Computed values

compound	space group	case	method	remark	surface energy [J/m²]
tetragonal hafnium dioxide(100)	-	10.8 Å thick layer	rev-vdW-DF2	doubtful: it includes the strain energy of another functional's geometry	1.37
Cu2Sb	P4/nmm	(100) surface, 10.1 Å film	PET-OMat-S (machine-learned potential)	-	0.87
Ga₂CO(112̄0)	P3m1	6.7 Å thick layer	r2SCAN	doubtful: it includes the strain energy of another functional's geometry	1.17
calcium orthoplumbate(010)	Pbam	19.8 Å thick layer	r²SCAN+rVV10	-	1.40
Sr₂CN₂Cl₂(100)	C2/m	9.5 Å thick layer	revPBE	-	0.62
wurtzite InN	P63mc	(10-10) surface, 9.3 Å film	RPBE	doubtful: it includes the strain energy of another functional's geometry	1.10
KCaCO₃F(112̄0)	P6̄m2	12.9 Å thick layer	WC	doubtful: it includes the strain energy of another functional's geometry	0.53
Pt₂Pd₃(100)	C2/m	12.1 Å thick layer	EAM (force field)	-	1.99
orthorhombic magnesium silicon nitride(010)	Pna2₁	16.2 Å thick layer	PBEsol	-	2.13
Nb₂CN(100)	Imm2	4.5 Å thick layer	PBEsol	doubtful: it includes the strain energy of another functional's geometry	3.14
PtGe2	Pnnm	(010) surface, 12.4 Å film	PET-OMAD-S (machine-learned potential)	-	1.23
Ta₃CN₂(010)	Amm2	18.5 Å thick layer	PET-OMAD-S (machine-learned potential)	-	3.20